Computed values

Formula & Symmetry & Case & Theory & Remark & Result \\
\hline
H2O on Si(100)-(2×1) with each dimer atom capped by a single F & - & non-dissociative adsorption, θ = 0.85 nm⁻² & HSE06-D3//r2SCAN+rVV10 & not checked against measurements & adsorption energy E_ads (negative = exothermic) -0.52 eV \\
monoclinic HfO2 & P21/c & vacancy of Hf, net spin 1 μB at charge -1 and 0 μB at charge -2, in a metastable form at charge -2 & HSE06 & one charge is never the lowest (negative U); such values missed their lab check & Franck–Condon shift dFC in charge state -1, from the geometry of charge state -2 1.73 eV; Franck–Condon shift dFC in charge state -2, from the geometry of charge state -1 1.93 eV \\
half-monolayer (2×1) phase of O in triply coordinated sites on Mo(110) & - & surface Mo atom (bonded to O and 10 Mo, and to S of the adsorbate; 1.1 Å below the adsorbate-free surface's top heavy atom) beside reacted MeSH (split into CH3S (on Mo) and H (on Mo)), surface concentration Γ = 0.89 nm⁻² & r2SCAN on r2SCAN+rVV10 geometries & other products may be lower & Bader atomic charge q(Mo) in the electronic ground state 0.54 e; Bader charge on Mo in the core-hole state, including the charge of the hole 0.08 e \\
bare Cu(111) & - & Ge atom (in Ge2H5; bonded to 3 H and Ge) of reacted Ge2H6 (split into Ge2H5 (on Cu) and H (on Cu)), coverage 1.14 per nm² & r2SCAN ΔSCF on r2SCAN+rVV10 geometries & its lab check passed, but had no case like this; a 3p hole stands in for the 3d one; other products may be lower & Ge 3d5/2 core-level binding energy (CLBE, Fermi-level reference, aligned to one measured peak) 29.68 eV \\
dissociative electron ionisation of an isolated Se(SiH3)2 molecule into Se(SiH3)⁺, neutral SiH3 and 2 outgoing electrons & - & - & ωB97M-V//ωB97X-D3(BJ) & not checked against measurements & 0 K thermochemical threshold energy 12.34 eV \\
an isolated pair of neutral Zr and Te atoms & - & lowest electronic state found, spin-unrestricted & scalar-relativistic Hartree-Fock & unlike r2SCAN's & net number of unpaired spins at a separation of 0.4 Å 2; net number of unpaired spins at a separation of 0.45 Å 2; net number of unpaired spins at a separation of 1.3 Å 4; net number of unpaired spins at a separation of 1.4 Å 4 \\
the gas-phase dissociative ionization e⁻ + W(CO)4(CNMe) → W(CO)4⁺ + CNMe + 2 e⁻ & - & CNMe: methyl isocyanide & ωB97M-V//ωB97X-D3(BJ) & not checked against measurements; far from the other functionals & 0 K thermochemical threshold energy 9.89 eV \\
Ru(0001)-(2×2) with 0.25 ML of O in hcp sites & - & O atom (in OS; bonded to S, and to Ru of the surface) of reacted SOCl2 (split into OS (on Ru) and 2 × Cl (on Ru)), surface concentration Γ = 0.99 nm⁻² & RPBE ΔSCF on r2SCAN+rVV10 geometries & other products may be lower & O 1s core-level binding energy (CLBE, Fermi-level reference, aligned to one measured peak) 529.98 eV \\